m-HfO2, Sn atom occupying a Hf lattice site (Sn_Hf), charge +1, spin 1/2, about C1 symmetry, nucleus: O with 2 Hf at 2.05 to 2.08 Å and 1 Sn at 2.10 Å, 2.71 Å from the atom with the most spin by PBEsol on HSE06 geometries -> ¹⁷O Fermi contact term -2.97 MHz, A_dip(¹⁷O) (A∥ = A_iso + 2A_dip) -10.4 MHz, ¹⁷O quadrupolar coupling constant C_Q -1.11 MHz, local spin population from Voronoi analysis 0.065 electrons
AlEt3 adsorbed on hydroxylated wurtzite ZnO(10-10), with 3.0 terminal OH, 3.0 bridging OH and 3.0 H2O per nm², molecular adsorption, coverage 0.75 nm⁻² by ωB97M-V//r2SCAN+rVV10 (remark: not checked against measurements; counts from the monomer, though the vapour can be largely dimers; a bond of the surface opens) -> E_slab+ads − E_slab − E_ads,free -1.81 eV